DFT results

Formula & Symmetry & Case & Method & Result \\
\hline
Tl₂WO₆ & P2/c, no. 13 & element: Li & the filling of voids (r2SCAN) & moles of Li atoms taken up per mole of host formula units 1 \\
Sr2GdTaO6 & P21/c & - & hybrid DFT (HSE06) & calculated energy gap 5.30 eV \\
MgZnGeSeBrCl₃ & Pm, no. 6 & - & DFT (r2SCAN) & ΔH_f -1.30 eV atom⁻¹ \\
Pd4CuAg & P-3m1 & (01-13) surface & DFT (r2SCAN) & work function φ 4.90 eV \\
Sc₂Co₅NiB & I4mm, no. 107 & - & DFT (r2SCAN) & E_hull (compound itself excluded from the hull) 87 meV per atom; N(E_F) 0.61 per eV per atom \\
MgSc₄Al₆O₁₆ & C2/m, no. 12 & - & DFT (r2SCAN) & mean atomic volume 11.2 Å^3/atom \\
Re₂BC & P-3m1, no. 164 & - & a learned potential, on a structure that the potential relaxed and DFT didn't & volume after relaxation with a machine-learning interatomic potential instead of DFT 10.13 Å^3/atom; E_f (MLIP energy and geometry, not DFT-relaxed) -0.133 eV atom⁻¹; ΔE_MLIP vs. competing phases (MLIP-relaxed, not DFT-relaxed) 46 meV per atom \\
Sc₂Co₃Ga & P-3m1, no. 164 & (11-22) surface & DFT (r2SCAN) & surface formation energy 1.79 J/m^2 \\
La₃Os₄Ir₂ & P-3m1, no. 164 & - & r2SCAN+rVV10 & ΔH_f -0.27 eV atom⁻¹ \\
MgCu2-type GdAl₂ & - & (210) surface & DFT (r2SCAN) & surface formation energy 1.44 J/m^2 \\
Cs2ZnGeSe4 & I-42m & - & HSE06+D3 & net magnetization 0.00 μ_B/atom \\
CsV₁₄S₄ & P4/mmm, no. 123 & - & DFT-PBEsol & calculated energy gap 0.00 eV \\
LaCuAsO & P4/nmm & - & DFT (r2SCAN) & crystallographic density D_x 6.79 g/cm³; E_hull (compound itself excluded from the hull) -31 meV per atom; cohesive energy of the solid 5.32 eV atom⁻¹; N(E_F) 0.37 per eV per atom \\
BaAgAl₃ & I4mm, no. 107 & (110) surface & DFT (r2SCAN) & work function φ 3.52 eV \\
L10 PtZn & - & - & DFT (r2SCAN) & net magnetization 0.00 μ_B/atom \\
Al₃Si & Pm-3m, no. 221 & (211) surface & DFT (r2SCAN) & work function φ 4.21 eV \\